Task: estimate the DFT-r2SCAN result for an O atom (bonded to 3 In and 1 Ga; 3.55 Å from the defect) at interstitial H (charge -1; as a hydroxyl; nearest metals Ga at 2.4 Å, In at 2.6 Å, Ga at 2.8 Å, In at 3.0 Å and In at 3.1 Å) in amorphous indium gallium oxide with an atomic In:Ga ratio of 2:1 (remark: not checked against measurements; a learned potential made the glass; metals trap two of the electrons, and in HSE06 such forms are almost never as stable as charge +1; without the cell's charged background, about 0.2 eV higher per unit of positive charge; with the core hole its sign may differ).
Answer: initial-state oxygen 1s core-electron binding energy minus its mean value in the film without defects 0.28 eV and initial-state oxygen 1s core-electron binding energy minus that of the same atom without the defect -0.10 eV

Task: estimate the PBEsol on r2SCAN geometries result for Ir impurity in tungsten mononitride in Pm-3m (Δμ_i ≤ 0 and vacancy E_f ≥ 0 as the only bounds on the rich limits, no limits from other compounds) (remark: not checked against measurements).
Answer: activation energy for interstitial diffusion at equilibrium under W-rich conditions, referenced to the most stable site 5.76 eV and activation energy for interstitial diffusion at equilibrium under N-rich conditions, referenced to the most stable site 6.85 eV